{"compound": "niobium metal", "space_group": "Im-3m", "system": "substitutional Fe (FeNb)", "method": "RPBE", "remark": "the same calculation in PBEsol missed its lab check", "principal value of the isotropic elastic dipole tensor, P (positive = expansive) [eV]": -8.0}
{"compound": "cubic zinc(II) selenide", "system": "Cl on the Se site (ClSe), lowest-energy structure taken separately for each charge", "method": "DD-r²SCAN", "remark": "not checked against measurements", "diagonal component of the isotropic elastic dipole tensor, P_11 = P_22 = P_33 (charge state +1, E_F at VBM, positive for lattice expansion) [eV]": 2.1}
{"compound": "zinc-blende AlAs", "space_group": "F-43m", "system": "interstitial In, in the lowest form on its migration path", "method": "DD-r²SCAN", "remark": "a rival form or path lies close; not checked against measurements", "diagonal component of the isotropic elastic dipole tensor, P_11 = P_22 = P_33 (charge state +1, E_F at VBM, positive for lattice expansion) [eV]": 11.9}
{"compound": "zinc-blende ZnTe", "system": "P on the Te site (PTe), lowest-energy structure taken separately for each charge", "method": "HSE06 hybrid DFT", "remark": "not checked against measurements", "diagonal component of the isotropic elastic dipole tensor, P_11 = P_22 = P_33 (charge state -1, E_F at VBM, positive for lattice expansion) [eV]": -6.2}
{"compound": "zinc-blende GaAs", "space_group": "F-43m", "system": "Ni on Ga's site, in its lowest form at each charge", "method": "r2SCAN meta-GGA", "elastic dipole P at charge 0, with P_ij = P δ_ij (positive for expansion of the host) [eV]": -3.2}
{"compound": "zinc-blende gallium(III) antimonide", "space_group": "F-43m", "system": "Sb on the Ga site (SbGa), lowest-energy structure taken separately for each charge", "method": "DD-r²SCAN", "remark": "not checked against measurements", "diagonal component of the isotropic elastic dipole tensor, P_11 = P_22 = P_33 (charge state +1, E_F at VBM, positive for lattice expansion) [eV]": 7.6}